DFT results

r²SCAN+rVV10//rev-vdW-DF2 predicts that the SiHCl3/Mo(110) adsorption system (remark: the same calculation in rev-vdW-DF2 missed its lab check on binding energies; some starts fell apart, so it may be short-lived) has a harmonic free energy of adsorption at 10 Pa and 200 °C of 0.47 eV, a harmonic free energy of adsorption at 10 Pa and 300 °C of 0.71 eV and a harmonic free energy of adsorption at 10 Pa and 400 °C of 0.95 eV.

RPBE//rev-vdW-DF2 gives the HN(CH3)2/Ru(10-11) adsorption system (remark: the same calculation in rev-vdW-DF2 missed its lab check on binding energies) a harmonic free energy of adsorption at 10 Pa and 200 °C of 0.68 eV, a harmonic free energy of adsorption at 10 Pa and 300 °C of 0.93 eV and a harmonic free energy of adsorption at 10 Pa and 400 °C of 1.17 eV.

r²SCAN+rVV10//rev-vdW-DF2 predicts that MoF4 adsorbed on Si-terminated hexagonal MoSi2(10-11) (remark: the same calculation in rev-vdW-DF2 missed its lab check on binding energies; the surface itself rearranges) has a harmonic free energy of adsorption at 10 Pa and 200 °C of -1.26 eV, a harmonic free energy of adsorption at 10 Pa and 300 °C of -0.94 eV and a harmonic free energy of adsorption at 10 Pa and 400 °C of -0.63 eV.